With PBEsol, we obtain for orthorhombic TiTaCo₂Si₂ (Amm2, #38) (under biaxial strain of -3.6% in the (010) plane, other dimensions fixed) a calculated bandgap energy of 0.00 eV.